{"formula": "Mn3FeBC3", "sg": "Pm", "xc": "MACE-MPA-0 (machine-learned potential)", "remark": "doubtful: the cell and its end members may not have kept one structure", "energy relative to the composition-weighted average of Mn3FeB4 and Mn3FeC4 in their Pm forms [meV atom⁻¹]": 17.85}